Simulation summary

Q: What does PBEsol (partly with r2SCAN force constants) + T-matrix and Boltzmann transport give for Y on Zn's site in ZnInGaO4 (R3m) (ordered model, charge +1, no free-carrier scattering, 1e20 defects/cm³, averaged over directions) (remark: the same calculation in r2SCAN missed its lab check on dopants that give free carriers; the defect's scattering is probably a little low; the real, disordered material conducts heat much less well; probably a little high, from the phonon mesh)?
A: The relative lowering of the 300 K lattice thermal conductivity is 16 % and the thermal resistivity increment ΔW (300 K) is 8.4 m K/kW.